Calculated properties

Q: What does r²SCAN give for YIr$_{2}$GaSi (space group P4/nmm)?
A: The average Bader charge of Y is 1.85 e, the average Bader charge of Ir is -1.77 e, the average Bader charge of Ga is 0.42 e and the average Bader charge of Si is 1.27 e.

Task: estimate the r²SCAN+rVV10 result for Y$_{8}$Ge$_{3}$Te$_{4}$S (space group R-3m).
Answer: average Bader charge of Y 1.72 e, average Bader charge of Ge -2.16 e, average Bader charge of Te -1.43 e and average Bader charge of S -1.61 e

Q: What does r²SCAN+rVV10 give for BaLa$_{5}$P$_{6}$ (space group C2/m)?
A: The average Bader charge of Ba is 1.31 e, the average Bader charge of La is 1.71 e and the average Bader charge of P is -1.65 e.

Q: What does r²SCAN+U give for MnRhTiO$_{6}$ (space group P-31c)?
A: The average Bader charge of Mn is 2.05 e, the average Bader charge of Rh is 1.62 e, the average Bader charge of Ti is 2.35 e and the average Bader charge of O is -1.00 e.

Q: What does r²SCAN give for CsBa2BiO5 (space group Immm)?
A: The average Bader charge of Cs is 0.83 e, the average Bader charge of Ba is 1.55 e, the average Bader charge of Bi is 2.50 e and the average Bader charge of O is -1.29 e.

Task: estimate the r²SCAN result for silver fluoride (AgF) (space group P6$_{3}$/mcm).
Answer: average Bader charge of Ag 0.71 e and average Bader charge of F -0.71 e

Task: estimate the r²SCAN result for FrK(ClO4)2 (space group R-3m).
Answer: average Bader charge of Fr 0.96 e, average Bader charge of K 0.91 e, average Bader charge of Cl 3.32 e and average Bader charge of O -1.06 e

Q: What does r²SCAN give for Zr2Pd9Sn (space group P4/mmm)?
A: The average Bader charge of Zr is 1.81 e, the average Bader charge of Pd is -0.49 e and the average Bader charge of Sn is 0.81 e.